Computed values

Calculations on ScAlN2 (space group R3m) (at 1.5 GPa) with PBEsol yield a cell volume per atom of 12.2 A^3/atom.
With PBE, we obtain for Sc2InAlN4 (space group P2/m) (-1% biaxial strain in the (010) plane) (remark: doubtful) a hole conductivity effective mass (directional harmonic mean) of 0.462 m_e.
Measurements on unstrained Cu2O (Pn-3m) find a highest zone-centre phonon of 79 meV (Γ4- (Γ15-) mode). Calculations on cuprite (Cu2O) (shear strain of +4.5% between the [001] and [110] directions) with PET-OMat-S (machine-learned potential) (remark: without LO-TO splitting) yield a highest-frequency Γ mode without LO–TO splitting of 636 cm-1.
With SevenNet-0 (machine-learned potential), we obtain for intermetallic TiWCu2 (space group P4mm) (remark: doubtful: it relaxed to a cell whose proportions differ from the given one's by over 8%) a shear modulus (VRH average) of 48.96 GPa, a Young's modulus (Voigt–Reuss–Hill average) of 135.4 GPa, a C11 of 236.5 GPa, a C12 of 179.3 GPa, a C13 of 174.2 GPa and a C33 of 217.0 GPa.
Calculations on indium gallium aluminum nitride (In2Ga2AlN5) (space group Imm2) (+2% (001) biaxial strain) with PBEsol yield a cell volume per atom of 12.9 A^3/atom.
Calculations on palladium platinum iodide (PdPtI4) (space group Pc) with PBE (remark: doubtful: it includes the strain energy of another functional's geometry) yield a ΔEf of -0.29 eV per atom.
Calculations on rock-salt HfN (space group Fm-3m) (+2.4% (001) biaxial strain) with PET-OMat-S (machine-learned potential) yield a lowest zone-centre optic mode frequency (negative when imaginary) of 417.2 cm-1.
Calculations on AsTaO4 (space group Pmn21) with SevenNet-l3i5 (machine-learned potential) yield a cell volume per atom of 13.5 A^3/atom.